Computed values

- m-zirconia, Os_Zr defect, charge +1, spin 3/2, about C1 symmetry, nucleus: Zr with 7 O at 2.04 to 2.35 Å, 3.38 Å from the atom with the most spin: HSE (remark: hardly checked against measurements for such a metal; the isotropic part is numerically unsure by about 3 MHz; the isotropic part lacks core polarization) smallest-magnitude principal value of the ⁹¹Zr hyperfine tensor -4.71 MHz, intermediate-magnitude principal value of the ⁹¹Zr hyperfine tensor -5.27 MHz, zirconium-91 principal hyperfine coupling (largest in magnitude) -6.96 MHz
- HfZrO4 [Pc], La on Hf's site next to a vacancy of O, polar orthorhombic phase, Hf and Zr in alternate (001) planes, charge -2, spin 1/2, on the O site with 2 Hf and 1 Zr at a mean 2.11 Å, about C1 symmetry, nucleus: Zr with 7 O at 2.04 to 2.33 Å, 6.19 Å from the atom with the most spin: HSE (remark: hardly checked against measurements for such a metal; much of the isotropic part may be the PAW potential's error; the isotropic part is numerically unsure by about 3 MHz; the orbital term is left out, and may be large; the isotropic part lacks core polarization) smallest-magnitude principal value of the ⁹¹Zr hyperfine tensor 0.63 MHz, intermediate-magnitude principal value of the ⁹¹Zr hyperfine tensor 8.46 MHz, zirconium-91 principal hyperfine coupling (largest in magnitude) 12.3 MHz
- α-quartz SiO2 [P3221], N on O's site next to Zr on Si's site, charge +2, spin 1/2, about C1 symmetry, nucleus: Zr with 6 O at 1.87 to 2.89 Å and 1 N at 2.17 Å, part of the defect, 2.17 Å from the atom with the most spin: HSE (remark: the isotropic part is numerically unsure by about 3 MHz; the isotropic part lacks core polarization) smallest-magnitude principal value of the ⁹¹Zr hyperfine tensor 13.2 MHz, intermediate-magnitude principal value of the ⁹¹Zr hyperfine tensor 18.6 MHz, zirconium-91 principal hyperfine coupling (largest in magnitude) 19.6 MHz